Computed values

dissociative electron attachment to gas-phase OsO₃ yielding O⁻ and OsO₂ was studied in PBE0-D3(BJ)//ωB97X-D3(BJ) (remark: not checked against measurements), where its 0 K thermochemical threshold energy equals 4.64 eV.

the reaction C2H4* → 2 CH2* on Rh(111) was studied in rev-vdW-DF2, where its C–C separation in the transition state of the bond undergoing scission equals 1.97 angstrom, its ν‡ (magnitude of the imaginary frequency, fixed slab) equals 500 1/cm, its Q_ads^TS (Bader, net) equals -0.30 e and its zero-point energy correction to the forward activation energy equals -0.11 eV.

A Ru atom (in C7H9Ru; bonded to 5 C, and to 2 O of the surface) of the adsorbed product of the step O-H* + Ru(EtCp)(dmpd) → O-Ru(EtCp)* + Hdmpd (dmpd = 2,4-dimethylpentadienyl) on low-cristobalite SiO₂ (101) facet terminated by single silanols at 4.9/nm² (adsorbate coverage of 0.61 per nm²) was studied in r2SCAN ΔSCF on r2SCAN+rVV10 geometries (remark: not checked against measurements; the product may have lower forms; less sure for a transition metal in a compound), where its core-level Ru 3d5/2 binding-energy shift (relative to Ru bonded to 10 C in gaseous Ru(EtCp)(dmpd)) equals 0.60 eV, its initial-state part of the Ru 3d5/2 shift (relative to Ru bonded to 10 C in gaseous Ru(EtCp)(dmpd)) equals 0.57 eV and its final-state (screening) part of the Ru 3d5/2 shift (relative to Ru bonded to 10 C in gaseous Ru(EtCp)(dmpd)) equals 0.03 eV.

Within r²SCAN, one F atom replacing one O atom in a-InGaZnO₄ at a reduced density of 5.53 g/cm³ (charge -1, as a fluoride ion, with two electrons trapped near it, with F bonded to In at 2.27 Å, In at 2.28 Å, In at 2.51 Å) (remark: a learned potential made the glass; the ion has left its site, so it's more like an interstitial near a neutral vacancy) is found to have a harmonic wavenumber of the highest localised defect vibration (host immobilised) of 287 1/cm and a net Bader charge of that fluorine atom of -0.82 e.

gaseous ZrF2(OH)2 (name: difluorodihydroxozirconium) was studied in r2SCAN-D4//ωB97X-D3(BJ) (remark: not checked against measurements; the ion is at best metastable; a dipole-bound anion wouldn't show in this basis), where its adiabatic electron affinity (EA_a) equals -0.02 eV.

The reaction H2 → H* + H* on bare Co(0001) (0.84 nm² cell) was studied in rev-vdW-DF2//r2SCAN+rVV10 (remark: not checked against measurements), where its reaction energy to the adsorbed products, relative to the separated reactants equals -0.98 eV.

the reaction CH3C* → CH3* + C* on Sc/Si-terminated ScSi(010) (axes c < a < b) was studied in harmonic transition-state theory on rev-vdW-DF2 (remark: this method missed its lab check on barriers; the program warned about an electronic state), where its base-10 logarithm of the per-site reverse rate constant in s⁻¹ at 300 °C and unit coverages equals 3.0.

HfO₂ in the polar orthorhombic Pca2_1 phase (coherent (nucleation-free) switching with polar-spacer role reversal, (111) film, 0% biaxial strain) was studied in r2SCAN+rVV10, where its mean displacement of the anion sublattice relative to the cation sublattice equals 0.572 angstrom and its path-averaged dynamical charge of the anion equals -1.95 e.

Within rev-vdW-DF2, HfCp2Me2 adsorbed on bare RuO2(110) (coverage 0.85 per nm², intact) (remark: at best metastable, as a reacted form is lower in r2SCAN+rVV10) is found to have a shortest C(adsorbate)-Ru(surface) bond length of 2.53 angstrom.

Ge on Be's site in wurtzite BeO (P63mc) (neutral, averaged over directions) was studied in r2SCAN + T-matrix and Boltzmann transport (remark: this method missed its lab check), where its lattice heat conductivity for 1 × 10¹⁷ defects per cubic centimetre at room temperature equals 352 W m⁻¹ K⁻¹, its kL (300 K, defect conc. 1e18 cm⁻³) equals 342 W m⁻¹ K⁻¹, its lattice thermal conductivity at room temperature for a defect concentration of 1 × 10¹⁹ cm⁻³ equals 281 W m⁻¹ K⁻¹, its lattice contribution to the thermal conductivity at room temperature with 1 × 10²⁰ defects per cm³ equals 119 W m⁻¹ K⁻¹ and its lattice part of the thermal conductivity at room temperature with 1 × 10²¹ defects per cm³ equals 25.6 W m⁻¹ K⁻¹.

Within r2SCAN+rVV10 + spin-orbit coupling, a single O atom adsorbed on free-standing puckered SnSe monolayer (remark: the same atoms are lower as another defect; one charge is never the lowest in HSE06 (negative U); such values missed their lab check) is found to have a transition level ε(0/-) measured from the VBM of 1.04 eV, a transition level ε(0/-) measured down from the CBM of 0.26 eV and a (0/-1) transition level referenced to vacuum of -3.60 eV.

Erbium at the silicon position (Er_Si) in β-Si₃N₄ (q = -1) was studied in r²SCAN, where its off-centre shift of erbium relative to the lattice site equals 0.17 angstrom.

MoO2Cl2 adsorbed on a full inhibitor layer of butylphosphonic acid (bound by BuPO3H2 + OH* → PC4H10O3* + H2O; 4.7 per nm²), less one molecule per cell, on a-Ta₂O₅ (4.7 OH/nm²) (surface cell area 1.27 nm²) was studied in r2SCAN+rVV10 (remark: not checked against measurements; one patch of a glass that a learned potential made; the reference layer relaxed to a lower form; the slab has a lower form), where its molecular adsorption energy (negative if bound) equals -1.22 eV.

Within r²SCAN, Heusler LuCu2In (Fm-3m) (remark: not checked against measurements) is found to have a squared intraband plasma frequency in energy units, ħ²ω_p² of 28.3 eV².

Within r2SCAN+rVV10, carbon at an interstitial site (Cᵢ) in rhombohedral Bi₂Te₃ (R-3m) is found to have a Bader charge of the C atom in charge state +4 of -0.91 e, a Bader charge of the C atom in charge state +3 of -0.95 e, a Bader charge of the C atom in charge state +2 of -0.72 e and a Bader charge of the C atom in charge state -2 of -1.24 e.

The etch step (*Si)(*SiH)2SiH + HF(g) + H2O(g) → (*SiH)2SiHF + *SiH + H2O(g) (HF breaking the Si-Si back bond, with H2O as the proton's relay) on Si(110) with a single hydrogen atom chemisorbed on each first-layer silicon atom (cell area 1.25 nm²) was studied in RPBE//r2SCAN+rVV10 (remark: r2SCAN+rVV10 missed its lab check on barriers; a higher saddle may lie on the way; the saddle covers only part of the step), where its E_act (adsorbed reactants → TS) equals 2.10 eV, its TS energy relative to isolated reactants equals 1.83 eV and its ΔE‡_rev (adsorbed products → TS) equals 2.18 eV.

the gas-phase reaction TaCl4(Me-amd) → TaCl4 + Me-amd (Me-amd: N,N'-dimethylacetamidinato) was studied in a collision-limit estimate on CCSD(T)//PBE0-D3(BJ) (remark: not checked against measurements; the program warned about an electronic state), where its log10 of the upper limit to the high-pressure-limit rate constant (s⁻¹) at 200 °C equals -25.8, its log10 of the upper limit to the high-pressure-limit rate constant (s⁻¹) at 300 °C equals -17.8 and its log10 of the upper limit to the high-pressure-limit rate constant (s⁻¹) at 400 °C equals -12.2.

P21/c HfO₂ co-doped with 6.25% Gd and 3.12% Ti on the cation sublattice, charge-compensated by vacancies on 1.56% of O sites (zero pressure, one Hf₂₉Gd₂TiO₆₃ SQS) was studied in GGA-PBEsol (remark: not checked against measurements), where its short lattice constant of the pseudocubic cell equals 5.128 angstrom, its intermediate-length cell edge in the pseudocubic setting equals 5.187 angstrom and its largest of the three pseudocubic cell lengths equals 5.281 angstrom.

Helium diffusing interstitially in Al₂Cu (I4/mcm) (slowest axis, ∥ (001) plane) was studied in RPBE + harmonic transition-state theory on rescaled r2SCAN geometries and vibrations (remark: not checked against measurements; most of the impurity would be trapped at vacancies, so a measured diffusivity would be lower), where its log10 of the diffusion coefficient in m²/s at 100 °C equals -19.6, its log10 of the diffusion coefficient in m²/s at 400 °C equals -13.6, its log10 of the diffusion coefficient in m²/s at 800 °C equals -10.8, its Arrhenius activation energy Ea of diffusion at 400 °C equals 1.00 eV and its log₁₀[D₀/(m² s⁻¹)] at 400 °C equals -6.1.

a neutral Br atom interacting with a neutral In atom in vacuum (state: lowest found, energy reference: free atoms) was studied in scalar-relativistic PBE0 (remark: not checked against measurements), where its pair potential V(r) at r = 2.2 Å equals -3.283 eV.

Palladium at the germanium position (Pd_Ge) in GeSi₃ (P-4m2) (chemically ordered alloy) was studied in HSE, where its minimum Pd–Si interatomic distance in charge state +1 equals 2.36 angstrom, its Pd displacement from the ideal lattice site, charge state +1 equals 0.06 angstrom, its minimum Pd–Si interatomic distance in charge state 0 equals 2.35 angstrom, its Pd displacement from the ideal lattice site, charge state 0 equals 0.05 angstrom, its minimum Pd–Si interatomic distance in charge state -1 equals 2.33 angstrom and its Pd displacement from the ideal lattice site, charge state -1 equals 0.03 angstrom.

an O vacancy near the interface of SiO2 on Si(110) (0.6 Å into the amorphous SiO2 from interface 2, at a site bonded to 2 Si) was studied in TASK (remark: one site in one model; one charge is only metastable; the same calculation in HSE06 missed its lab check), where its (+1/0) charge transition level above the Si VBM equals -2.80 eV.

Within r2SCAN+rVV10//rev-vdW-DF2, the reaction Ta(C2H5)I4* → Ta(C2H4)I4* + H* on Al-terminated Al3Ta(110) (remark: this method puts whole depositions too far uphill) is found to have a reaction energy E_rxn, non-interacting separate adsorbates of 0.52 eV.

Within r2SCAN with HSE06 band edges, interstitial Zn in α-TeO2 (P41212) (remark: a lower state may be missing; the host's gap may be too narrow; the carriers probably lie mostly on the host's atoms) is found to have a transition level ε(2+/0) measured from the VBM of 2.61 eV and a transition level ε(2+/0) measured down from the CBM of 1.55 eV.